compound & symmetry & functional & remark & ΔH$_{mix}$ relative to TaCo$_{2}$ (Fd-3m) and TaRu$_{2}$ (Fd-3m) [meV atom⁻¹] \\
\hline
Ta2Co3Ru & R-3m & PET-OMat-S (machine-learned potential) & doubtful: the cell and its end members may not have kept one structure & -9.977 \\